Calculated properties

Q: What does one-shot HSE06 on r²SCAN+rVV10 orbitals and geometries give for a free-standing (010) film of 6 cation layers cut from monoclinic (P21/c) Hf0.5Zr0.5O2 (Hf and Zr in alternate planes, with 1 NH3 taken up on each face per 27 Å² cell) (remark: not checked against measurements)?
A: The γ_surf (mean of both faces, relative to the crystal and free NH3 at 0 K) is 1.01 J m⁻², the excess energy over the bulk monoclinic (P21/c) polymorph and free NH3 molecules at 0 K is 278.2 meV per cation and the ΔE_ads per NH3 vs. the bare slab (exothermic if negative) is -0.578 eV.

Q: What does one-shot HSE06 on r²SCAN+rVV10 orbitals and geometries give for an M-phase (P21/c) HfO2 (-111) film with 5 layers of metal ions and vacuum on both sides (44 Å² surface cell, 6 H2O added to each of the top and bottom faces) (remark: the same calculation in r2SCAN+rVV10 missed its lab check)?
A: The γ_surf (mean of both faces, relative to the crystal and free H2O at 0 K) is -0.69 J m⁻² and the ΔE_ads per H2O vs. the bare slab (exothermic if negative) is -0.824 eV.

Q: What does r²SCAN on r²SCAN+rVV10 geometries give for a freestanding ZrO2 membrane with (011) faces and 8 cation layers, derived from the antipolar orthorhombic Pbca polymorph (indexed in a 10.1 × 5.3 × 5.1 Å basis, double-sided H2O adsorption, 6 per side per 74 Å² cell) (remark: the same calculation in r2SCAN+rVV10 missed its lab check)?
A: The γ_surf (mean of both faces, relative to the crystal and free H2O at 0 K) is -0.16 J m⁻² and the ΔE_ads per H2O vs. the bare slab (exothermic if negative) is -1.432 eV.